DFT results

Within optB88-vdW//rev-vdW-DF2, dissociation of adsorbed ZrI₄ into ZrI₃* and I* on Al-terminated ZrAl₃(110) (D0₂₃ structure) (remark: this method puts whole depositions too far uphill) is found to have an energy change of the surface reaction, each species adsorbed on its own of 0.07 eV. the decomposition of chemisorbed or physisorbed SiFI to surface-bound SiF and I on Co/Si-terminated CoSi₂(110) was studied in r²SCAN+rVV10//rev-vdW-DF2 (remark: not checked against measurements), where its energy change of the surface reaction, each species adsorbed on its own equals -0.88 eV. the reaction (CH3)3CN* → CH3C(CH2)(CH3)N* + H* on Si-terminated tetragonal MoSi2(112) precovered with 7.3 N per nm² (1.24 nm² cell) was studied in rev-vdW-DF2 (remark: not checked against measurements; the surface itself rearranges; an adsorbed state may be short-lived; the layer rearranges into a higher form than its reference, and a lower one may exist; the layer has a lower arrangement that the search missed; may include a further rebuilding of the surface), where its energy change of the surface reaction, each species adsorbed on its own equals -0.65 eV. The etch step (*NH)2(*O)Si(OH) + HCl(g) → (*NH)2SiCl(OH) + *OH (HCl breaking the Si-O back bond) on a-Si₂N₂O (1.7 NH₂ nm⁻², 3.4 OH nm⁻², 3.4 NH nm⁻²) (at the Si atom initially bonded to two O (1.62, 1.66 Å) and two N (1.70, 1.73 Å), 1.66 Å bond cleaved, 1.18 nm² surface cell) was studied in rev-vdW-DF2//r²SCAN+rVV10 (remark: not checked against measurements; its edge-sharing tetrahedra may be unusually reactive; one patch of a glass that a learned potential made; one site of one small amorphous model; the surface is metastable, as it has a lower form), where its ΔE (separated reactants → product) equals 0.02 eV. CH₃F* → CH₃* + F* on Si-terminated ZrSi₂(021) (c < a < b) was studied in r²SCAN+rVV10//rev-vdW-DF2 (remark: not checked against measurements), where its energy change of the surface reaction, each species adsorbed on its own equals -2.90 eV. Within RPBE//rev-vdW-DF2, the formation of CH₃CH₂O* and H* from CH₃CH₂OH* on the Rh(111) slab with EtCp preadsorbed at a surface density of 1.9 nm⁻² (in-plane cell area 1.57 nm²) (remark: not checked against measurements) is found to have an energy change of the surface reaction, each species adsorbed on its own of -0.07 eV. The reaction GeCl3* → GeCl2* + Cl* (decomposition of an adsorbed fragment; the group's Cl moves to a surface Ge atom that is two bonds from its site, and its Ge atom bonds to a surface Ge atom that is two bonds from its site) at the two atoms of one dimer (Ge-GeCl3 and Ge-Cl) on otherwise clean Si(001)-2×1, with its top layer of Ge (2.36 nm² cell) was studied in RPBE//r²SCAN+rVV10 (remark: not checked against measurements), where its ΔE_rxn, product at the best site found equals -0.31 eV. the reaction SiH3Cl* → SiH2Cl* + H* on Si-terminated tetragonal WSi2(112) precovered with 14.5 Si per nm² (1.24 nm² cell) was studied in rev-vdW-DF2 (remark: not checked against measurements; the surface itself rearranges; the layer rearranges into a lower form than its reference; an adsorbed state may be short-lived; the search may have missed a lower arrangement of the layer), where its energy change of the surface reaction, each species adsorbed on its own equals -1.25 eV. Within ωB97M-V//r²SCAN+rVV10, the ligand transfer F* + GeCl4 → Cl* + GeFCl3, which hands Cl to a top Al atom (originally bonded to 5 F) on surface site with coordination number 5 on α-AlF₃(011̄2) (surface area of 1.92 nm² per cell) (remark: not checked against measurements; the ligand ends on another atom) is found to have an energy of the separated products relative to the most strongly bound state found of 1.46 eV. The reaction Hf-O + NH3 → Hf-NH2 + H-O of one molecule with one Hf-O bond in non-crystalline Hf₂Si₂O₅N₂ (single representative site, Hf-O length 2.03 Å, attacked Hf coordination 5 O + 1 N, leaving O coordination 1 Si + 2 Hf, angles at O of 84 and 131 deg to the bond) was studied in PBE0-D3(BJ) on r²SCAN+rVV10 geometries (remark: the same calculation in r2SCAN+rVV10 missed its lab check on reaction energies; a learned potential made the glass; other bonds change too; the search is unsure in glasses with a metal; the attacked bond doesn't fully break), where its energy of reaction from the separated gas molecule and glass, negative when energetically favored equals 1.31 eV. Within r²SCAN on r²SCAN+rVV10 geometries, the reaction Si-CH3 + H2S → Si-SH + CH4 of one molecule with one Si-CH3 bond in carbon-doped oxide (SiCOH) with one CH3 per Si (amorphous Si₂₂C₂₂O₃₃H₆₆ model) (for one representative 1.85 Å Si–C bond, attacked Si coordinated by 3 O and 1 C, leaving C by 3 H and 1 Si, at 110°, 111° and 112° to the breaking bond) (remark: the same calculation in r2SCAN+rVV10 missed its lab check on reaction energies; the glass is a bond-switching model) is found to have an energy change on reaction (starting from the free gas and the empty glass, by-product lost to the gas phase, negative if energetically favoured) of -0.68 eV. Within rev-vdW-DF2, the reaction Hf(N(CH3)2)2(NH2)(Cp)* → Hf(N(CH3)2)2(Cp)* + NH2* on Hf/N-terminated HfN(100) (remark: this method puts whole depositions too far uphill) is found to have an energy change of the surface reaction, each species adsorbed on its own of 0.23 eV. The reaction Hf-O + CH3OH → Hf-OCH3 + H-O of one molecule with one Hf-O bond in non-crystalline HfSiO₄ (one site selected for low TS energy, d(Hf–O) = 1.98 Å, ∠Hf–O–Si = 142°, attacked Hf with 6 O neighbors, leaving O with 1 Si and 1 Hf) was studied in r²SCAN on r²SCAN+rVV10 geometries (remark: the same calculation in r2SCAN+rVV10 missed its lab check on reaction energies; a learned potential made the glass; other bonds change too; the search is unsure in glasses with a metal; the attacked bond doesn't fully break), where its energy of reaction from the separated gas molecule and glass, negative when energetically favored equals -0.79 eV. Within rev-vdW-DF2, the surface reaction NH₃* + F* → NH₂* + HF* on the Al-terminated Ni₂Al₃(101̄1) surface (remark: not checked against measurements) is found to have an energy change of the surface reaction, each species adsorbed on its own of 1.21 eV. Within optB88-vdW//rev-vdW-DF2, the reaction Ni(CH3NC(CH3)NCH2)(Me-amd)* → Ni(Me-amd)* + CH3NC(CH3)NCH2* on Ni/Si-terminated NiSi(010) (axes b < a < c) (Me-amd: N,N'-dimethylacetamidinate) (remark: this method puts whole depositions too far uphill; the surface itself rearranges) is found to have an energy change of the surface reaction, each species adsorbed on its own of -1.22 eV. adsorbed Al(CH₃)Cl → adsorbed Al(CH₃) + adsorbed Cl on η2-CuAl(001) with Al/Cu termination, lattice axes labelled so that b < c < a was studied in r²SCAN+rVV10//rev-vdW-DF2 (remark: this method puts whole depositions too far uphill), where its energy change of the surface reaction, each species adsorbed on its own equals 0.24 eV. Within rev-vdW-DF2 on r²SCAN+rVV10 geometries, the reaction Ge-O + CH3OH → Ge-OCH3 + H-O of one molecule with one Ge-O bond in amorphous GeO2 (at one 1.76 Å bond picked as typical, with the attacked Ge bonded to 4 O, and the leaving O to 2 Ge at an angle of 116° to the bond) (remark: the same calculation in r2SCAN+rVV10 missed its lab check on reaction energies; a learned potential made the glass) is found to have an energy of reaction from the separated gas molecule and glass, negative when energetically favored of 0.39 eV. Within HSE06-D3(BJ)//r²SCAN+rVV10, the reaction SbH2* → SbH* + H* (decomposition of an adsorbed fragment; the group's H moves to a surface Ge atom that is two bonds from its site, and its Sb atom bonds to a surface Ge atom that is two bonds from its site) at the two atoms of one dimer (Ge-SbH2 and Ge-H) on otherwise bare Ge(001)-(2×1) (A = 2.56 nm² per surface cell) (remark: not checked against measurements) is found to have an energy change of the reaction of -0.21 eV and a ΔE_rxn, product at the best site found of -0.66 eV. The reaction NMe2* → NMe* + CH3* (ligand's decomposition on a metal; following HNMe2 → NMe2* + H) on adsorbate-free Co(0001) (A = 0.84 nm² per surface cell) was studied in rev-vdW-DF2//r²SCAN+rVV10 (remark: not checked against measurements), where its energy change of the reaction equals -0.46 eV and its ΔE_rxn, product at the best site found equals -0.56 eV. The reaction Nb-O + HBr → Nb-Br + H-O of one molecule with one Nb-O bond in amorphous Nb2O5 (mean over 3 typical bonds) was studied in PBE0-D3(BJ) on r²SCAN+rVV10 geometries (remark: the same calculation in r2SCAN+rVV10 missed its lab check on reaction energies; a learned potential made the glass; the search is unsure in glasses with a metal; many such bonds gave no path; at some sites the attacked bond doesn't fully break), where its energy of reaction from the separated gas molecule and glass, negative when energetically favored equals 0.10 eV. Within RPBE//rev-vdW-DF2, the reaction Al(N(CH3)2)2(iPr-amd)* → Al(N(CH3)2)2* + iPr-amd* on Al-terminated NiAl(100) (iPr-amd: N,N'-diisopropylacetamidinate) (remark: this method puts whole depositions too far uphill) is found to have an energy change of the surface reaction, each species adsorbed on its own of -1.67 eV. Within r²SCAN+rVV10, the reaction AsHC(CH3)3* → AsH* + H* + CH2C(CH3)2(g) (β-hydride elimination; the group's β H atom goes to a surface P atom that is bonded to its site) at two bonded surface atoms (In-AsHC(CH3)3 and P-H) on otherwise clean InP(110) (1.47 nm² cell) (remark: not checked against measurements) is found to have a ΔE to the non-interacting products (reaction energy) of 2.09 eV, a reaction energy to the adsorbed products, before desorption of 1.66 eV and an energy required to desorb the gaseous product of 0.42 eV. The etch step (*C)2CH2 + H(g) → (*C)CH3 + *C• (H• breaking the C-C back bond; once the site has reacted with 1 H2) on diamond(111), with one H on each top C atom (0.88 nm² cell) was studied in RPBE//r²SCAN+rVV10 (remark: not checked against measurements; its electronic state is in doubt), where its ΔE_rxn (separated reactants → product) equals -1.28 eV. Within rev-vdW-DF2//r²SCAN+rVV10, the etch step (*NH)3SiF + HF(g) + HF(g) → (*NH)2SiF2 + *NH2 + HF(g) (HF breaking the Si-N back bond, with a second HF as the proton's relay; NH in place of three of the site's O neighbours) on OH-covered SiO₂ (101) surface (α-cristobalite model) with 4.9 (Si-O)3Si-OH groups per nm² (surface area of 1.63 nm² per cell) (remark: not checked against measurements) is found to have a ΔE (separated reactants → separated products) of -0.33 eV, a reaction energy from the separated reactants to the separated products, at the best site found of -0.62 eV and a ΔE from separated reactants to adsorbed products, prior to desorption of -0.84 eV.